* HfZr2CoNi2Al3 [Amm2]: BLYP ΔE_f -0.64 eV atom⁻¹
* V6AlSn intermetallic [Pm-3], neutral Sn vacancy (Vac_{Sn}), 32-atom simulation cell: optB88-vdW (remark: doubtful: the average over energy may be far from the value at the Fermi level itself, and can even change the other way) density of states N(E) averaged over approximately E_F ± 0.4 eV 1.552 states/eV per atom
* RbSbTe2 [R-3m], Se-for-Te substitution (SeTe), sublattice concentration 1/14: RS-DDH calculated widest band gap in the vicinity of the Fermi level 1.118 eV, calculated energy gap between occupied and unoccupied states 1.118 eV
* gold tin antimonide (AuSn3Sb) [P2_1/c], (010) slab, 6.7 Å thick film: PBEsol work function 4.22 eV